We ran r2SCAN+rVV10 on HfO<sub>2</sub>:La (Pca2₁, 6.25% cation-site substitution, 1.56% of O sites vacant for charge balance) (film orientation (001), biaxial strain -2%, alloy model: one Hf<sub>30</sub>La<sub>2</sub>O<sub>63</sub> SQS, domain state: single, tensor axes: 1 = long axis, 3 = P direction from the fluorite reference) (remark: not checked against measurements) and found that its elastic constant C11 is 431 GPa, its elastic constant C22 is 376 GPa, its elastic constant C33 is 410 GPa, its elastic constant C23 is 148 GPa, its elastic constant C13 is 142 GPa and its elastic constant C12 is 182 GPa.
When La-substituted wurtzite AlN (16.7% cation-site substitution) ((0001) epitaxial film, -3% biaxial strain, alloy modeled by one Al<sub>40</sub>La<sub>8</sub>N<sub>48</sub> SQS) is calculated with GGA-PBEsol (remark: not checked against measurements), the longitudinal sound speed along c at open circuit is 8.80 km/s.
When the dissociation of gaseous GaH(NH<sub>3</sub>) into GaH and NH<sub>3</sub> is calculated with ωB97M-V//ωB97X-D3(BJ) (remark: not checked against measurements), the bond dissociation energy at 0 K is 0.37 eV.
We ran HSE06-D3(BJ)//r2SCAN+rVV10 on the etch step (*O)2Si(OH)2 + HCl(g) → (*O)SiCl(OH)2 + *OH (HCl breaking the Si-O back bond) on a-SiO<sub>2</sub> with 4.1 OH/nm² (Si site, starting Si-O bonds (Å): 1.60, 1.63, 1.64, 1.64, cell 1.45 nm²) (remark: not checked against measurements; one patch of a glass that a learned potential made; one site of one small amorphous model; the surface is metastable, as it has a lower form) and found that its adsorption energy before reaction (negative if bound) is -0.36 eV, its reaction energy (from the separated reactants to the product) is 0.00 eV and its reaction energy (from the separated reactants to the product, at the best site found) is -0.19 eV.
We ran r2SCAN+rVV10 on a Cl atom (in ClH7HfN3Si; bonded to Si; accepting an H bond from N) of the adsorbed product of the step Hf-N-H* + SiH2Cl2 → Hf-N-SiH2Cl* + HCl (earlier: HfCl4 binds at N-H and loses Cl as HCl, then NH3 replaces the grafted group's Cl with NH2, releasing HCl (three times)) on β-Si<sub>3</sub>N<sub>4</sub>(0001) surface with 6.0 NH<sub>2</sub> and 6.0 NH groups per nm² (surface concentration Γ = 0.67 nm⁻²) (remark: the product may have lower forms) and found that its bond length Cl-Si is 2.36 Å, its hydrogen-bond length from H to its acceptor (accepted from N) is 2.59 Å and its height above the adsorbate-free surface's top heavy atom is 3.2 Å.
We ran ωB97M-V/SMD//B3LYP-D4 with 12 explicit outer waters on [Zn(CH<sub>3</sub>O<sub>3</sub>S)(H<sub>2</sub>O)<sub>5</sub>]+ in water (octahedral, singlet, ligand bound by 1 sulfuryl O; ligand, in any protonation state: methanesulfonate) and found that its total intrinsic atomic orbital charge on the outer waters is 0.28 e.
We ran LAK on r2SCAN geometries on an O atom (bonded to 2 In and 1 Zn at 1.89 to 2.11 Å) in non-crystalline In–Ga–Zn oxide with [In]:[Ga]:[Zn] = 3:2:1 (pristine, quenched model 2) (remark: such values missed their lab check; a learned potential made the glass) and found that its quadrupole coupling C_Q of ¹⁷O is 5.85 MHz.
When SrNi<sub>5</sub>P<sub>3</sub> [Cmcm] (at the r2SCAN equilibrium geometry, lattice constants ordered a < c < b) is calculated with r²SCAN, the product ρλ of resistivity and mean free path (constant mean free path, along a) is 15.0 ×10⁻¹⁶ Ω m², the product ρλ of resistivity and mean free path (constant mean free path, along b) is 29.3 ×10⁻¹⁶ Ω m², the product ρλ of resistivity and mean free path (constant mean free path, along c) is 23.8 ×10⁻¹⁶ Ω m² and the product ρλ of resistivity and mean free path (constant mean free path, from the conductivity's mean over directions) is 21.0 ×10⁻¹⁶ Ω m².
When a freestanding NW (wire axis ∥ [111], D = 0.58 nm) of Pt [Fm-3m] (12 atoms per unit cell) is calculated with RPBE on rescaled PBEsol geometries (remark: its moments gain little, and may vanish with more k-points), the largest atomic magnetic moment is 0.57 μB, the lowest atomic magnetic moment (negative if opposed to the largest) is 0.52 μB and the net sum of the atomic magnetic moments (per 12-atom cell) is 6.57 μB.
We ran HSE06-D3(BJ) on r2SCAN+rVV10 geometries on an AbA-BaB-AbA-stacked MoSe<sub>2</sub>/WSe<sub>2</sub>/WSe<sub>2</sub> heterotrilayer (bottom layer first) (stacking written from the bottom layer up, anion sites capitalized, lattice mismatch fully accommodated by strain) (remark: not checked against measurements) and found that its electrostatic potential step (vacuum above minus below) is 28.2 mV and its out-of-plane 2D polarization (positive upward) is 0.250 pC/m.
We ran r²SCAN on a-In-Ga-Zn-O (In:Ga:Zn = 1:1:2) containing an O_i defect (at a site where it rests at charge 0 as a peroxide ion, with O bonded to Ga at 2.13 Å, Zn at 2.16 Å, In at 2.22 Å, and O bonded to Ga at 1.91 Å, Zn at 2.10 Å, Zn at 2.11 Å, Fermi level at the conduction band minimum, against ½O2) (remark: a learned potential made the glass; not checked against measurements, and a related check on crystals missed; one site in one model) and found that its formation energy (charge 0) is 0.93 eV.
We ran PBEsol on rescaled r2SCAN geometries on a free-standing 0.75 nm diameter [111] nanowire of Ta [Im-3m] (7 atoms per repeat) (remark: this method missed its lab check on elements' work functions) and found that its work function is 3.86 eV.
When the aqueous cleavage of the Si-Sb bond of SiH2(OH)-SbH2 (a cluster model of antimony-doped silicon) by OH⁻ (3 added explicit waters, c(etchant) = 1 mol/L, along the associative path) is calculated with DLPNO-CCSD(T)/CBS//B3LYP-D4 plus ωB97M-V/SMD solvation (remark: this method missed its lab check; in ωB97M-V/SMD it lies below a neighboring minimum, so is no barrier from that side), the Gibbs energy of the second transition state relative to the separated reactants (Si-Sb breaks, 25 °C) is -5.8 kJ/mol.
We ran rev-vdW-DF2 on the cyclic adsorbate cyclo[C(CH<sub>2</sub>CH<sub>3</sub>)(O)CHCHCHCH] on an Ir(211) slab and found that its net Bader charge on the adsorbate is -0.48 e, its work function change on adsorption (one adsorbate per 1.09 nm²) is -0.80 eV and its highest harmonic wavenumber of the adsorbate is 3098 cm-1.
We ran r2SCAN on r2SCAN+rVV10 geometries on a surface Ru atom (bonded to H and 9 Ru, and to Si of the adsorbate; 1.2 Å below the adsorbate-free surface's top heavy atom) beside intact adsorbed SiH3(NiPr2) on 0.25 ML O(hcp)/Ru(0001)-(2×2) (surface concentration Γ = 0.99 nm⁻²) (remark: at best metastable, as a reacted form is lower) and found that its Bader charge of Ru (ground state) is -0.01 e and its Bader charge of Ru (with the core hole, counting its charge) is -0.30 e.
When the MoO<sub>2</sub>Cl<sub>2</sub> adsorption complex on clean Cu(100) (adsorbed without dissociation, 0.99/nm²) is calculated with rev-vdW-DF2 (remark: the same calculation in r2SCAN+rVV10 missed its lab check; at best metastable, as a reacted form is lower in r2SCAN+rVV10), the adsorption energy (negative if bound) is -1.47 eV.